MgAl2GeO6 in C2/c, Ag substituting for Mg, 1 in 4
functional: HSE
unit-cell parameter a: 8.767 Å
lattice parameter b: 10.37 Å
unit cell dimension c: 5.577 Å
mean dopant–neighbour distance over the 6 closest atoms: 2.383 Å
change in average atomic volume: 1.840 %

IrAg2CuAl4 in P3m1, Au substituting for Ir, 1 in 4
functional: r²SCAN
unit-cell parameter a: 4.257 Å
unit cell dimension c: 8.086 Å
mean dopant–neighbour distance over the 11 closest atoms: 2.771 Å
change in average atomic volume: 1.001 %

ordered Hf$_{0.25}$Zr$_{0.25}$Ti$_{0.5}$N in No. 166, Hf-site W ($\mathrm{W_{Hf}}$), 1 in 4
functional: r²SCAN
unit-cell parameter a: 3.110 Å
unit cell dimension c: 30.34 Å
mean dopant–neighbour distance over the 6 closest atoms: 2.229 Å
change in average atomic volume: -1.019 %

Mo-Pd-Zn compound MoPd$_{6}$Zn in No. 123, Mo-site W ($\mathrm{W_{Mo}}$), 1 in 4
functional: r²SCAN
unit-cell parameter a: 3.889 Å
unit cell dimension c: 7.769 Å
mean dopant–neighbour distance over the 12 closest atoms: 2.725 Å
change in average atomic volume: 0.001 %

Sc$_{2}$VO$_{5}$ (scandium vanadium oxide) in No. 82, vanadium-site Al ($\mathrm{Al_{V}}$) (4-fold site), 1 in 5
functional: r²SCAN
unit-cell parameter a: 7.723 Å
unit cell dimension c: 14.45 Å
mean dopant–neighbour distance over the 4 closest atoms: 1.796 Å
change in average atomic volume: -1.985 %

Y4Rh3Au in P4/mmm, Hf substituting for Y (13-fold site), 1 in 16
functional: r²SCAN
unit-cell parameter a: 3.431 Å
unit cell dimension c: 13.98 Å
mean dopant–neighbour distance over the 13 closest atoms: 3.078 Å
change in average atomic volume: -0.788 %

Al4As3Sb in Cm, Cd substituting for Al (site 3 of 6), 1 in 24
functional: r²SCAN
unit-cell parameter a: 13.50 Å
lattice parameter b: 8.217 Å
unit cell dimension c: 9.786 Å
mean dopant–neighbour distance over the 4 closest atoms: 2.656 Å
change in average atomic volume: 0.798 %

Ca2IrRhGe4 in Amm2, Bi substituting for Ge (next to 1 Ge, 2 Ir and 1 Rh), 1 in 16
functional: r²SCAN
unit-cell parameter a: 6.983 Å
lattice parameter b: 4.112 Å
unit cell dimension c: 10.82 Å
mean dopant–neighbour distance over the 4 closest atoms: 2.843 Å
change in average atomic volume: 2.260 %

ZrTi$_{5}$C$_{6}$ (zirconium titanium carbide) in No. 164, C-site B ($\mathrm{B_{C}}$) (site 1 of 3), 1 in 24
functional: r²SCAN
unit-cell parameter a: 3.117 Å
unit cell dimension c: 15.23 Å
mean dopant–neighbour distance over the 6 closest atoms: 2.276 Å
change in average atomic volume: 0.446 %

Pd-Au-In compound Pd$_{12}$AuIn$_{3}$ in No. 123
functional: r²SCAN
unit-cell parameter a: 4.007 Å
unit cell dimension c: 15.79 Å

Ti-Sn compound Ti$_{3}$Sn in No. 221, Sn-site Nb ($\mathrm{Nb_{Sn}}$), 1 in 8
functional: r²SCAN
unit-cell parameter a: 4.150 Å
mean dopant–neighbour distance over the 12 closest atoms: 2.876 Å
change in average atomic volume: -0.354 %

Ba-Au-In compound Ba$_{3}$Au$_{2}$In$_{7}$ in No. 166
functional: r²SCAN
unit-cell parameter a: 6.339 Å
unit cell dimension c: 29.32 Å
density ρ: 7.858 g/cm³
average nearest-neighbor distance ⟨d$_{NN}$⟩: 3.098 Å
minimum distance between any two atoms: 2.854 Å

AlBAs2 in P-4m2
functional: r²SCAN
unit-cell parameter a: 3.663 Å
unit cell dimension c: 10.76 Å

CdIn2SnAs4 in I-42m
functional: r²SCAN
unit-cell parameter a: 6.138 Å
unit cell dimension c: 12.09 Å

Hf4Bi2SbAs in P-3m1, Ga substituting for As, 1 in 4
functional: r²SCAN
unit-cell parameter a: 4.028 Å
unit cell dimension c: 13.49 Å
mean dopant–neighbour distance over the 6 closest atoms: 2.677 Å
change in average atomic volume: 0.283 %

ordered CrHf$_{0.5}$Zr$_{0.5}$N$_{2}$ in No. 160, Cr-site W ($\mathrm{W_{Cr}}$) (site 1 of 2), 1 in 8
functional: GGA-PBEsol
unit-cell parameter a: 3.096 Å
unit cell dimension c: 29.28 Å
mean dopant–neighbour distance over the 6 closest atoms: 2.130 Å
change in average atomic volume: 0.841 %

Nb$_{8}$C$_{3}$N$_{5}$ in No. 38
functional: r²SCAN
unit-cell parameter a: 2.992 Å
lattice parameter b: 11.45 Å
unit cell dimension c: 10.36 Å

Cr2Co in I4/mmm, Rh substituting for Co, 1 in 9
functional: GGA-PBEsol
unit-cell parameter a: 2.432 Å
unit cell dimension c: 11.08 Å
mean dopant–neighbour distance over the 12 closest atoms: 2.490 Å
change in average atomic volume: 1.565 %

stannite Cu$_{2}$HgSiTe$_{4}$ in No. 121, Hg-site Bi ($\mathrm{Bi_{Hg}}$), 1 in 5
functional: r²SCAN
unit-cell parameter a: 6.243 Å
unit cell dimension c: 11.67 Å
mean dopant–neighbour distance over the 4 closest atoms: 3.041 Å
change in average atomic volume: 1.528 %

La-Rh-Ni-Ga compound LaRhNiGa$_{2}$ in No. 129
functional: r²SCAN
unit-cell parameter a: 4.298 Å
unit cell dimension c: 9.720 Å
density ρ: 8.138 g/cm³
average nearest-neighbor distance ⟨d$_{NN}$⟩: 2.597 Å
minimum distance between any two atoms: 2.414 Å

Fr$_{2}$ThAt$_{6}$ in No. 225, At-site Se ($\mathrm{Se_{At}}$), 1 in 24
functional: r²SCAN
unit-cell parameter a: 12.44 Å
average nearest-neighbor distance at the doped site: 2.721 Å
change in average atomic volume: -1.617 %

PdNi2B in Cmcm, C substituting for B, 1 in 6
functional: r²SCAN
unit-cell parameter a: 2.906 Å
lattice parameter b: 8.424 Å
unit cell dimension c: 6.758 Å
mean dopant–neighbour distance over the 9 closest atoms: 2.255 Å
change in average atomic volume: 0.771 %

LiCaMgSiN$_{3}$ in No. 12, N-site O ($\mathrm{O_{N}}$) (4-fold site), 1 in 12
functional: HSE
unit-cell parameter a: 5.553 Å
lattice parameter b: 9.694 Å
unit cell dimension c: 6.028 Å
average nearest-neighbor distance at the doped site: 1.750 Å
change in average atomic volume: -0.527 %

C15 NbCr$_{2}$ in No. 227, Cr-site Hf ($\mathrm{Hf_{Cr}}$), 25% Hf
functional: r²SCAN
unit-cell parameter a: 7.195 Å
mean dopant–neighbour distance over the 6 closest atoms: 2.592 Å
change in average atomic volume: 12.43 %